Task: estimate the GGA-PBEsol result for tetragonal Sr3CaS4 (P4/mmm).
Answer: hole mass (harmonic mean over directions) 0.503 m_e, shear modulus (Hill average) 35.68 GPa, Young's modulus (Hill average) 88.00 GPa, elastic constant C11 99.67 GPa and elastic constant C12 45.43 GPa

Task: estimate the r²SCAN result for rhombohedral Pb2Y2ZnW2O12 (R-3).
Answer: hole mass (harmonic mean over directions) 0.994 m_e

Task: estimate the PBEsol+D3(BJ) result for SiC (P3m1) (-1% uniaxial strain along [1-100]).
Answer: hole mass (harmonic mean over directions) 0.654 m_e
When unstrained SiC (α, hexagonal, P63mc) is measured, the hole mass is 1 m_e.

Task: estimate the GGA-PBEsol result for monoclinic In4SiO8 (C2/m) (under 8 GPa pressure) (remark: doubtful).
Answer: hole mass (harmonic mean over directions) 3.541 m_e

Q: What does r²SCAN give for tetragonal iron(III) antimonate (I41md) (remark: doubtful)?
A: The hole mass (harmonic mean over directions) is 1.215 m_e.

Task: estimate the GGA-PBEsol result for wolframite-type zinc tungstate ((010) in-plane biaxial strain of -2%).
Answer: hole mass (harmonic mean over directions) 0.993 m_e, energy relative to the unstrained cell 7.502 meV/atom and mean in-plane stress, positive in tension -5.303 GPa

Task: estimate the SCAN result for orthorhombic Sb2TeO6 (Aea2).
Answer: hole mass (harmonic mean over directions) 1.172 m_e

Q: What does LAK give for rhombohedral In2GaAlP4 (R3m) ((0001) in-plane biaxial strain of -0.8%)?
A: The hole mass (harmonic mean over directions) is 0.315 m_e.

Task: estimate the LDA result for monoclinic Sb4SSeTe4 (Cm).
Answer: hole mass (harmonic mean over directions) 0.396 m_e

Q: What does GGA-PBEsol give for monoclinic BaSi4O9 (C2) (remark: doubtful)?
A: The hole mass (harmonic mean over directions) is 2.083 m_e.

Q: What does LDA give for trigonal PbCdSe2 (P3m1)?
A: The hole mass (harmonic mean over directions) is 0.930 m_e.

Q: What does GGA-PBEsol give for cubic ScCa2TaO6 (Fm-3m) (remark: doubtful)?
A: The hole mass (harmonic mean over directions) is 1.251 m_e.

Task: estimate the r²SCAN result for tetragonal Na2SiMoN4 (I-4) ((001) in-plane biaxial strain of +1.5%) (remark: doubtful).
Answer: hole mass (harmonic mean over directions) 1.683 m_e

Task: estimate the r²SCAN+D3(BJ) result for C7H4F2Se (P21/m) (remark: doubtful).
Answer: hole mass (harmonic mean over directions) 6.238 m_e

Task: estimate the PBEsol+D3(BJ) result for monoclinic C12H6Te6 (C2/c).
Answer: hole mass (harmonic mean over directions) 0.919 m_e

Q: What does MS0 give for CsRbAgBi (Ama2) (remark: doubtful)?
A: The hole mass (harmonic mean over directions) is 1.942 m_e.